Q: What does r²SCAN+rVV10 give for NaSbSe2 [R-3m]?
A: The density is 4.95 g/cm³, the energy above competing phases is 24 meV/atom and the cohesive energy is 3.06 eV/atom.
Experiment gives NaSbSe2 (β, NaCl type, high-temperature modification, Fm-3m) a density of 4.68 g/cm³ (directly measured, not X-ray density).

Task: estimate the GGA-PBE result for BeB$_4$ [Pnnm, no. 58].
Answer: volume 6.9 Å³/atom

Q: What does r²SCAN give for Mg$_3$Au [P6$_3$cm, no. 185]?
A: The formation energy is -0.43 eV/atom.

Task: estimate the r²SCAN result for RbBa$_2$F$_5$ [C2/c, no. 15].
Answer: volume 22.8 Å³/atom

Q: What does G0W0 from r²SCAN give for Ca$_3$PdBr$_4$ [P$\bar{3}$m1, no. 164] (start: r²SCAN)?
A: The least direct gap by G0W0 from r2SCAN is 1.79 eV and the excess of the least direct gap over the band gap by G0W0 from r2SCAN is 0.01 eV.

Task: estimate the r²SCAN linear response, mean field result for K$_2$TcCl$_6$ [Fm$\bar{3}$m, no. 225].
Answer: mean-field Néel temperature by linear response 26 K

Q: What does r²SCAN give for NaTaWS4 [P2/m] (no spin)?
A: The formation energy is -1.13 eV/atom.

Task: estimate the GGA-PBE result for CrVN$_2$ [P$\bar{6}$m2, no. 187].
Answer: formation energy -0.81 eV/atom

Q: What does GGA-PBE give for K$_3$NaLi$_2$(BO$_3$)$_2$ [C2, no. 5]?
A: The formation energy is -1.99 eV/atom.

Task: estimate the HSEsol result for CsBr7 [R-3m].
Answer: formation energy -0.40 eV/atom

Q: What does r²SCAN give for Pd$_2$Au$_7$In$_3$ [P4/mmm, no. 123]?
A: The shear modulus is 25 GPa and the Young's modulus is 72 GPa.

Task: estimate the r²SCAN result for Cs$_2$Pt [P6$_3$/mmc, no. 194].
Answer: density 6.71 g/cm³, energy above competing phases 66 meV/atom and cohesive energy 2.43 eV/atom